Relaxed structures from a DFT study of the gas-phase abstraction Cu(hfac)(vtms) + CH3 → Cu(Si(CH2)(CH3)2(CHCH2))(hfac) + CH4; hfac: hexafluoroacetylacetonate, vtms: vinyltrimethylsilane, SiC5H12

They can include metastable forms and fragments. Learned potentials proposed many of the starting structures.

A free molecule (10 C, 1 Cu, 6 F, 12 H, 2 O and 1 Si atoms, doublet), relaxed in ωB97X-D3(BJ):
32
pbc="F F F"
Cu -0.025 -0.092 -0.308
C 1.829 -1.748 0.103
H 2.828 -1.313 0.233
H 1.618 -2.184 -0.883
C 0.918 -1.788 1.101
H 1.212 -1.345 2.062
Si -0.831 -2.491 0.823
C -1.326 -1.537 -0.674
H -1.048 -1.965 -1.649
H -2.336 -1.108 -0.724
C -1.863 -2.034 2.311
H -1.457 -2.48 3.233
H -2.899 -2.388 2.192
H -1.894 -0.941 2.447
C -0.713 -4.344 0.612
H -0.066 -4.599 -0.242
H -1.708 -4.778 0.424
H -0.293 -4.822 1.511
O 1.045 1.313 0.607
C 1.152 2.503 0.221
C 0.593 3.101 -0.915
H 0.787 4.152 -1.111
C -0.207 2.374 -1.811
O -0.542 1.168 -1.761
C -0.782 3.11 -3.048
F -0.356 2.518 -4.174
F -0.419 4.403 -3.101
F -2.123 3.061 -3.03
C 2.023 3.37 1.161
F 2.187 4.626 0.714
F 1.457 3.439 2.378
F 3.24 2.822 1.3

The reactants' complex (11 C, 1 Cu, 6 F, 16 H, 2 O and 1 Si atoms, doublet), relaxed in ωB97X-D3(BJ):
37
pbc="F F F"
Cu -0.381 1.103 1.131
C 0.629 -0.508 2.643
H 0.592 -0.027 3.628
H 1.606 -0.523 2.149
C -0.46 -1.093 2.091
H -1.388 -1.057 2.677
Si -0.506 -2.11 0.498
C -0.429 -3.904 1.025
H -0.507 -4.568 0.149
H -1.252 -4.155 1.713
H 0.521 -4.126 1.538
C -2.118 -1.755 -0.37
H -2.976 -1.968 0.289
H -2.22 -2.386 -1.267
H -2.181 -0.703 -0.686
C 0.955 -1.687 -0.585
H 0.834 -0.708 -1.071
H 1.903 -1.676 -0.026
H 1.047 -2.441 -1.384
O -0.985 1.509 -0.762
C -0.237 1.862 -1.701
C 1.157 2.044 -1.689
H 1.658 2.357 -2.601
C 1.917 1.821 -0.534
O 1.524 1.452 0.599
C 3.451 2.001 -0.613
F 3.87 2.436 -1.812
F 3.868 2.878 0.312
F 4.057 0.824 -0.371
C -0.999 2.094 -3.029
F -1.936 3.04 -2.869
F -0.196 2.475 -4.037
F -1.612 0.957 -3.404
C -2.076 1.566 1.992
H -2.283 2.608 1.701
H -2.856 0.9 1.595
H -1.99 1.467 3.084
